Computed values

Ra2AmOsO6 [Fm-3m] | r²SCAN | Ra 6d projected DOS at the Fermi level (states/eV per Ra atom): 0.004 | Am 6d projected DOS at the Fermi level (states/eV per Am atom): 0.021 | Am 5f projected DOS at the Fermi level (states/eV per Am atom): 0.31 | Os 5d projected DOS at the Fermi level (states/eV per Os atom): 0.098 | O 2p projected DOS at the Fermi level (states/eV per O atom): 0.012
Sr2Pd6GaSn [C2/m] | r²SCAN | Sr 4d projected DOS at the Fermi level (states/eV per Sr atom): 0.17 | Pd 4d projected DOS at the Fermi level (states/eV per Pd atom): 0.18 | Ga 4s projected DOS at the Fermi level (states/eV per Ga atom): 0.042 | Ga 4p projected DOS at the Fermi level (states/eV per Ga atom): 0.44 | Sn 5s projected DOS at the Fermi level (states/eV per Sn atom): 0.041 | Sn 5p projected DOS at the Fermi level (states/eV per Sn atom): 0.54
Ca3CuZn3 [C2/m] | r²SCAN | Ca 3d projected DOS at the Fermi level (states/eV per Ca atom): 0.66 | Cu 3d projected DOS at the Fermi level (states/eV per Cu atom): 0.070 | Zn 3d projected DOS at the Fermi level (states/eV per Zn atom): 0.006
Nb4SnC2N [P-6m2] | r²SCAN | Nb 4d projected DOS at the Fermi level (states/eV per Nb atom): 0.57 | Sn 5s projected DOS at the Fermi level (states/eV per Sn atom): 0.041 | Sn 5p projected DOS at the Fermi level (states/eV per Sn atom): 0.26 | C 2p projected DOS at the Fermi level (states/eV per C atom): 0.096 | N 2p projected DOS at the Fermi level (states/eV per N atom): 0.091
EuLu2Te4 [P2/m] | r2SCAN+rVV10 | Eu 5d projected DOS at the Fermi level (states/eV per Eu atom): 0.007 | Eu 4f projected DOS at the Fermi level (states/eV per Eu atom): 0.81 | Lu 5d projected DOS at the Fermi level (states/eV per Lu atom): 0.007 | Lu 4f projected DOS at the Fermi level (states/eV per Lu atom): 0.00 | Te 5s projected DOS at the Fermi level (states/eV per Te atom): 0.00 | Te 5p projected DOS at the Fermi level (states/eV per Te atom): 0.006
NiGaAl4 [I4_1/amd] | r²SCAN | Ni 3d projected DOS at the Fermi level (states/eV per Ni atom): 0.10 | Ga 4s projected DOS at the Fermi level (states/eV per Ga atom): 0.020 | Ga 4p projected DOS at the Fermi level (states/eV per Ga atom): 0.28 | Al 3p projected DOS at the Fermi level (states/eV per Al atom): 0.19
Sc3PdSi2 [Pnma] | r²SCAN | Sc 3d projected DOS at the Fermi level (states/eV per Sc atom): 0.67 | Pd 4d projected DOS at the Fermi level (states/eV per Pd atom): 0.12 | Si 3p projected DOS at the Fermi level (states/eV per Si atom): 0.15
CuGaAl [P4/nmm] | r²SCAN | Cu 3d projected DOS at the Fermi level (states/eV per Cu atom): 0.066 | Ga 4s projected DOS at the Fermi level (states/eV per Ga atom): 0.068 | Ga 4p projected DOS at the Fermi level (states/eV per Ga atom): 0.29 | Al 3p projected DOS at the Fermi level (states/eV per Al atom): 0.30
ScZrAl [P4/nmm] | r²SCAN | Sc 3d projected DOS at the Fermi level (states/eV per Sc atom): 0.81 | Zr 4d projected DOS at the Fermi level (states/eV per Zr atom): 0.74 | Al 3p projected DOS at the Fermi level (states/eV per Al atom): 0.22
YIrCu [Imma] | r²SCAN | Y 4d projected DOS at the Fermi level (states/eV per Y atom): 0.46 | Ir 5d projected DOS at the Fermi level (states/eV per Ir atom): 0.43 | Cu 3d projected DOS at the Fermi level (states/eV per Cu atom): 0.12
La6GeP2Se3 [C2/m] | r2SCAN+rVV10 | La 5d projected DOS at the Fermi level (states/eV per La atom): 0.50 | La 4f projected DOS at the Fermi level (states/eV per La atom): 0.073 | Ge 4s projected DOS at the Fermi level (states/eV per Ge atom): 0.001 | Ge 4p projected DOS at the Fermi level (states/eV per Ge atom): 0.16 | P 3p projected DOS at the Fermi level (states/eV per P atom): 0.056 | Se 4p projected DOS at the Fermi level (states/eV per Se atom): 0.056
Ce3In [Pm-3m] | r²SCAN | Ce 5d projected DOS at the Fermi level (states/eV per Ce atom): 0.60 | Ce 4f projected DOS at the Fermi level (states/eV per Ce atom): 1.81 | In 5s projected DOS at the Fermi level (states/eV per In atom): 0.007 | In 5p projected DOS at the Fermi level (states/eV per In atom): 0.20
RaCoAm2S5 [I4/mcm] | r²SCAN | Ra 6d projected DOS at the Fermi level (states/eV per Ra atom): 0.057 | Co 3d projected DOS at the Fermi level (states/eV per Co atom): 0.32 | Am 6d projected DOS at the Fermi level (states/eV per Am atom): 0.091 | Am 5f projected DOS at the Fermi level (states/eV per Am atom): 2.25 | S 3p projected DOS at the Fermi level (states/eV per S atom): 0.24
Na3Cd4F12 [Im-3] | r²SCAN | Cd 4d projected DOS at the Fermi level (states/eV per Cd atom): 0.47 | F 2p projected DOS at the Fermi level (states/eV per F atom): 0.47
Ni3Ir2Ga3 [Cmmm] | r²SCAN | Ni 3d projected DOS at the Fermi level (states/eV per Ni atom): 0.69 | Ir 5d projected DOS at the Fermi level (states/eV per Ir atom): 0.54 | Ga 4s projected DOS at the Fermi level (states/eV per Ga atom): 0.041 | Ga 4p projected DOS at the Fermi level (states/eV per Ga atom): 0.13
PdAgAu2 [Fm-3m] | r²SCAN | Pd 4d projected DOS at the Fermi level (states/eV per Pd atom): 0.30 | Ag 4d projected DOS at the Fermi level (states/eV per Ag atom): 0.048 | Au 5d projected DOS at the Fermi level (states/eV per Au atom): 0.066
Sc4Ni3C5 [C2/m] | r²SCAN | Sc 3d projected DOS at the Fermi level (states/eV per Sc atom): 0.49 | Ni 3d projected DOS at the Fermi level (states/eV per Ni atom): 0.40 | C 2p projected DOS at the Fermi level (states/eV per C atom): 0.17
V3Fe [Pm-3n] | r²SCAN | V 3d projected DOS at the Fermi level (states/eV per V atom): 0.80 | Fe 3d projected DOS at the Fermi level (states/eV per Fe atom): 0.75
Na3CuSb3 [C2/m] | r2SCAN+rVV10 | Cu 3d projected DOS at the Fermi level (states/eV per Cu atom): 0.14 | Sb 5s projected DOS at the Fermi level (states/eV per Sb atom): 0.015 | Sb 5p projected DOS at the Fermi level (states/eV per Sb atom): 0.43
La2Rh4GeSb3 [P-4m2] | r²SCAN | La 5d projected DOS at the Fermi level (states/eV per La atom): 0.63 | La 4f projected DOS at the Fermi level (states/eV per La atom): 0.084 | Rh 4d projected DOS at the Fermi level (states/eV per Rh atom): 0.50 | Ge 4s projected DOS at the Fermi level (states/eV per Ge atom): 0.034 | Ge 4p projected DOS at the Fermi level (states/eV per Ge atom): 0.31 | Sb 5s projected DOS at the Fermi level (states/eV per Sb atom): 0.018
Li2ScSbO [P4/mmm] | r²SCAN | Sc 3d projected DOS at the Fermi level (states/eV per Sc atom): 0.044 | Sb 5s projected DOS at the Fermi level (states/eV per Sb atom): 0.00 | Sb 5p projected DOS at the Fermi level (states/eV per Sb atom): 0.051 | O 2p projected DOS at the Fermi level (states/eV per O atom): 0.001
TaSeBr [C2/m] | r2SCAN+rVV10 | Ta 5d projected DOS at the Fermi level (states/eV per Ta atom): 0.68 | Se 4p projected DOS at the Fermi level (states/eV per Se atom): 0.12 | Br 4p projected DOS at the Fermi level (states/eV per Br atom): 0.075
CoRhGa2 [Fm-3m] | r²SCAN | Co 3d projected DOS at the Fermi level (states/eV per Co atom): 0.32 | Rh 4d projected DOS at the Fermi level (states/eV per Rh atom): 0.29 | Ga 4s projected DOS at the Fermi level (states/eV per Ga atom): 0.015 | Ga 4p projected DOS at the Fermi level (states/eV per Ga atom): 0.13
ScNb5Ru6 [P2/m] | r²SCAN | Sc 3d projected DOS at the Fermi level (states/eV per Sc atom): 0.17 | Nb 4d projected DOS at the Fermi level (states/eV per Nb atom): 0.95 | Ru 4d projected DOS at the Fermi level (states/eV per Ru atom): 0.63
Sr3Ag4In4 [Immm] | r²SCAN | Sr 4d projected DOS at the Fermi level (states/eV per Sr atom): 0.50 | Ag 4d projected DOS at the Fermi level (states/eV per Ag atom): 0.040 | In 5s projected DOS at the Fermi level (states/eV per In atom): 0.064 | In 5p projected DOS at the Fermi level (states/eV per In atom): 0.45
Sr2GaBi5 [I4mm] | r2SCAN+rVV10 | Sr 4d projected DOS at the Fermi level (states/eV per Sr atom): 0.28 | Ga 4s projected DOS at the Fermi level (states/eV per Ga atom): 0.095 | Ga 4p projected DOS at the Fermi level (states/eV per Ga atom): 0.26 | Bi 6s projected DOS at the Fermi level (states/eV per Bi atom): 0.047 | Bi 6p projected DOS at the Fermi level (states/eV per Bi atom): 0.58
MnRuRhSb [F-43m] | r²SCAN | Mn 3d projected DOS at the Fermi level (states/eV per Mn atom): 0.095 | Ru 4d projected DOS at the Fermi level (states/eV per Ru atom): 0.62 | Rh 4d projected DOS at the Fermi level (states/eV per Rh atom): 0.31 | Sb 5s projected DOS at the Fermi level (states/eV per Sb atom): 0.022 | Sb 5p projected DOS at the Fermi level (states/eV per Sb atom): 0.23
Co2NiIr [I-4m2] | r²SCAN | Co 3d projected DOS at the Fermi level (states/eV per Co atom): 0.67 | Ni 3d projected DOS at the Fermi level (states/eV per Ni atom): 0.44 | Ir 5d projected DOS at the Fermi level (states/eV per Ir atom): 0.57
Mg3Pd [P63/mmc] | r²SCAN | Pd 4d projected DOS at the Fermi level (states/eV per Pd atom): 0.11
La7SbS5 [Cmcm] | r2SCAN+rVV10 | La 5d projected DOS at the Fermi level (states/eV per La atom): 0.85 | La 4f projected DOS at the Fermi level (states/eV per La atom): 0.14 | Sb 5s projected DOS at the Fermi level (states/eV per Sb atom): 0.005 | Sb 5p projected DOS at the Fermi level (states/eV per Sb atom): 0.070 | S 3p projected DOS at the Fermi level (states/eV per S atom): 0.056
La2GeTe [Pmmn] | r2SCAN+rVV10 | La 5d projected DOS at the Fermi level (states/eV per La atom): 0.072 | La 4f projected DOS at the Fermi level (states/eV per La atom): 0.018 | Ge 4s projected DOS at the Fermi level (states/eV per Ge atom): 0.00 | Ge 4p projected DOS at the Fermi level (states/eV per Ge atom): 0.16 | Te 5s projected DOS at the Fermi level (states/eV per Te atom): 0.00 | Te 5p projected DOS at the Fermi level (states/eV per Te atom): 0.029
Fe4Co3 [R3m] | r²SCAN | Fe 3d projected DOS at the Fermi level (states/eV per Fe atom): 0.30 | Co 3d projected DOS at the Fermi level (states/eV per Co atom): 0.44